Al4B2Mo2Os [Cmmm] | r²SCAN | shear elastic modulus 155 GPa | E 376 GPa
MnPdO4 [P21212] | r2SCAN+U | shear elastic modulus 116 GPa | E 296 GPa
Al2KNaTe4 [P4/mcc] | r2SCAN+rVV10 | shear elastic modulus 15 GPa | E 38 GPa
Heusler MgNi2Sb | PBEsol | shear elastic modulus 46 GPa | E 123 GPa
Ag6GeO9Si2 [P212121] | r²SCAN | shear elastic modulus 21 GPa | E 57 GPa
Li3Be3As2P [P4/nmm] | r²SCAN | shear elastic modulus 40 GPa | E 98 GPa
Hg3Rh [Cmmm] | r2SCAN+rVV10 | shear elastic modulus 11 GPa | E 32 GPa
Cu2MgO12Ta2Ti2 [Pnnn] | r2SCAN+U | shear elastic modulus 117 GPa | E 299 GPa
NaTi2BrCl8 [P21] | r2SCAN+U+rVV10 | shear elastic modulus 8 GPa | E 21 GPa
S2Si [I41/acd] | r2SCAN+rVV10 | shear elastic modulus 16 GPa | E 38 GPa
NiGeS [Pca21] | r2SCAN+rVV10 | shear elastic modulus 88 GPa | E 216 GPa
B20 GeRu | r²SCAN | shear elastic modulus 89.7 GPa | E 232 GPa
Cl5CuTe [C2] | r2SCAN+U+rVV10 | shear elastic modulus 10 GPa | E 25 GPa
Cu5Li2S5 [C2] | PBEsol | shear elastic modulus 35 GPa | E 93 GPa
MgP2Si3 [I-4m2] | r²SCAN | shear elastic modulus 45 GPa | E 114 GPa
Bi2Ta3Te5 [I-43m] | r2SCAN+rVV10 | shear elastic modulus 69 GPa | E 169 GPa